First-principles data

Al₅Ti₃ (space group Pmmm, #47) by r²SCAN => net magnetic moment 0.00 μB/atom
RhNi (space group P4/mmm, #123) by r²SCAN => net magnetic moment 0.94 μB/atom
CeNd2Os2 (space group Immm) by GGA-PBEsol (remark: 4f moments left out) => net magnetic moment 0.00 μB/atom
wurtz-stannite GaCd₂AgS₄ by r2SCAN+rVV10 => net magnetic moment 0.00 μB/atom
PdTe₅ (space group P3̄m1, #164) by r²SCAN => net magnetic moment 0.00 μB/atom
CoGeAs (space group P2₁/c, #14) by r²SCAN (remark: the magnetic order is undecided) => net magnetic moment 0.00 μB/atom
InPtTi₆ (space group Fm3̄m, #225) by r²SCAN (remark: the magnetic order is undecided) => net magnetic moment 0.00 μB/atom
Ni₂CuNaF₇ (space group C2/c, #15) by r2SCAN+U+rVV10 (remark: the magnetic order is undecided) => net magnetic moment 0.09 μB/atom
Mg2SeS (space group R3m) by r²SCAN => net magnetic moment 0.00 μB/atom
A15 IrTi₃ by GGA-PBEsol => net magnetic moment 0.00 μB/atom
Sn₂Zn₂SbP₃ (space group C2, #5) by HSE => net magnetic moment 0.00 μB/atom
Ca3Pt4Ge4 (space group Immm) by r²SCAN => net magnetic moment 0.00 μB/atom
SiSe (space group Fm3̄m, #225) by r2SCAN+rVV10 => net magnetic moment 0.00 μB/atom
InZnAgTe₃ (space group Cm, #8) by r2SCAN+rVV10 => net magnetic moment 0.00 μB/atom
TbZn (space group Pm-3m) by GGA-PBEsol (remark: 4f moments left out) => net magnetic moment 0.00 μB/atom; vs experimental value: saturation moment per atom 4.18 μB (CsCl type)
SnS2 (space group Fd-3m) by HSE => net magnetic moment 0.00 μB/atom